Simulation summary

orthorhombic C$_8$H$_9$ClO$_2$ in #62 | r2SCAN+rVV10 | d$_{NN}$(C–H): 1.08 Å | d$_{NN}$(C–O): 1.35 Å | shortest C–C distance: 1.38 Å | d$_{NN}$(C–Cl): 1.75 Å
K2Pu3O8(SeO3)2 in P-1 | r2SCAN+U | d$_{NN}$(Se–O): 1.69 Å | d$_{NN}$(Pu–O): 1.76 Å | d$_{NN}$(K–O): 2.75 Å
tetragonal Rh$_4$Cu in #87 | DFT-r2SCAN | d$_{NN}$(Rh–Cu): 2.65 Å | shortest Rh–Rh distance: 2.65 Å
orthorhombic Cu$_2$Au$_3$In in #65 | DFT-r2SCAN | d$_{NN}$(Cu–Au): 2.64 Å | d$_{NN}$(Au–In): 2.81 Å
Ba2Mo3As3 in P-6m2 | DFT-r2SCAN | shortest Mo–Mo distance: 2.65 Å | d$_{NN}$(Mo–As): 2.68 Å | d$_{NN}$(Ba–As): 3.19 Å
monoclinic KBaMnBr$_5$ in #15 | r2SCAN+U+rVV10 | d$_{NN}$(Mn–Br): 2.51 Å | d$_{NN}$(Ba–Br): 3.09 Å | d$_{NN}$(K–Br): 3.19 Å
Sc5Mg6Zr in Cmmm | DFT-r2SCAN | d$_{NN}$(Sc–Mg): 3.08 Å | d$_{NN}$(Mg–Zr): 3.10 Å
hexagonal LaMgAl in #194 | DFT-r2SCAN | d$_{NN}$(La–Al): 3.05 Å | shortest Mg–Mg distance: 3.27 Å
ZnK2GeS4 in I-4 | r2SCAN+rVV10 | d$_{NN}$(Ge–S): 2.23 Å | d$_{NN}$(Zn–S): 2.33 Å | d$_{NN}$(K–S): 3.05 Å
monoclinic BaSe$_2$ in #8 | r2SCAN+rVV10 | shortest Se–Se distance: 2.42 Å | d$_{NN}$(Ba–Se): 3.15 Å
cubic RhPtAs in #216 | DFT-r2SCAN | d$_{NN}$(Pt–As): 2.50 Å | d$_{NN}$(Rh–As): 2.50 Å
Ti4Pd3Pt in Pmmm | DFT-r2SCAN | d$_{NN}$(Ti–Pd): 2.71 Å | d$_{NN}$(Ti–Pt): 2.73 Å
tetragonal La$_5$InAl$_4$ in #123 | DFT-r2SCAN | d$_{NN}$(La–Al): 3.30 Å | d$_{NN}$(La–In): 3.41 Å
rhombohedral Ca$_3$Zn$_2$Al$_7$ in #166 | DFT-r2SCAN | d$_{NN}$(Zn–Al): 2.63 Å | shortest Al–Al distance: 2.75 Å | d$_{NN}$(Ca–Al): 3.23 Å | d$_{NN}$(Ca–Zn): 3.24 Å
cubic Mg$_8$Sn$_3$Si in #221 | DFT-r2SCAN | d$_{NN}$(Mg–Si): 2.82 Å | d$_{NN}$(Mg–Sn): 2.90 Å
rhombohedral Sc$_2$In$_2$N in #166 | DFT-r2SCAN | d$_{NN}$(Sc–N): 2.24 Å | shortest In–In distance: 2.81 Å
orthorhombic Ca$_2$Zn$_5$Al in #63 | DFT-r2SCAN | shortest Zn–Zn distance: 2.53 Å | d$_{NN}$(Zn–Al): 2.57 Å | d$_{NN}$(Ca–Zn): 3.10 Å
LaScGa in Cmcm | DFT-r2SCAN | d$_{NN}$(Sc–Ga): 2.86 Å | d$_{NN}$(La–Ga): 3.18 Å
tetragonal Y$_3$Rh$_2$ in #140 | DFT-r2SCAN | d$_{NN}$(Y–Rh): 2.73 Å
rhombohedral Na$_3$Li$_3$MnBr$_8$ in #166 | r2SCAN+U+rVV10 | d$_{NN}$(Mn–Br): 2.71 Å | d$_{NN}$(Li–Br): 2.75 Å | d$_{NN}$(Na–Br): 2.90 Å
tetragonal Ti$_3$WRh$_2$ in #123 | DFT-r2SCAN | d$_{NN}$(Ti–Rh): 2.66 Å | d$_{NN}$(Ti–W): 2.69 Å
monoclinic La$_2$NpZrN$_4$ in #10 | DFT-r2SCAN | d$_{NN}$(Zr–N): 2.29 Å | d$_{NN}$(Np–N): 2.39 Å | d$_{NN}$(La–N): 2.61 Å
Ni6SnGe in P4/mmm | DFT-r2SCAN | d$_{NN}$(Ni–Ge): 2.48 Å | shortest Ni–Ni distance: 2.48 Å | d$_{NN}$(Ni–Sn): 2.56 Å
triclinic AgPbH$_2$Cl$_8$ in #2 | r2SCAN+rVV10 | d$_{NN}$(H–Cl): 1.30 Å | d$_{NN}$(Ag–Cl): 2.48 Å | d$_{NN}$(Pb–Cl): 2.49 Å
rhombohedral PdHfF$_6$ in #148 | DFT-r2SCAN | d$_{NN}$(Hf–F): 2.00 Å | d$_{NN}$(Pd–F): 2.17 Å
trigonal BaUTaO$_6$ in #163 | r2SCAN+U | d$_{NN}$(Ta–O): 2.00 Å | d$_{NN}$(U–O): 2.15 Å | d$_{NN}$(Ba–O): 2.73 Å
monoclinic Ba$_2$Cu(BO$_3$)$_2$ in #12 | r2SCAN+U | d$_{NN}$(B–O): 1.36 Å | d$_{NN}$(Cu–O): 1.95 Å | d$_{NN}$(Ba–O): 2.67 Å
tetragonal NbSe$_4$ in #124 | DFT-r2SCAN | shortest Se–Se distance: 2.52 Å | d$_{NN}$(Nb–Se): 2.69 Å
rhombohedral Cs$_2$AmTe$_3$O$_{12}$ in #166 | DFT-r2SCAN | d$_{NN}$(Te–O): 1.88 Å | d$_{NN}$(Am–O): 2.19 Å | d$_{NN}$(Cs–O): 3.22 Å
CsKPtS2 in Imm2 | r2SCAN+rVV10 | d$_{NN}$(Pt–S): 2.38 Å | d$_{NN}$(K–S): 3.35 Å | d$_{NN}$(Cs–S): 3.37 Å
orthorhombic Ca$_2$Rh$_2$Al in #71 | DFT-r2SCAN | d$_{NN}$(Rh–Al): 2.47 Å | d$_{NN}$(Ca–Rh): 3.01 Å
monoclinic SnSbAs$_2$ in #8 | r2SCAN+rVV10 | d$_{NN}$(Sb–As): 2.68 Å | d$_{NN}$(Sn–As): 2.71 Å